We ran r2SCAN+rVV10 on CsHfV₁₂Sn₇Sb₇ (P6̄m2, #187) and found that its magnetic moment per atom is 0.0 μB/atom.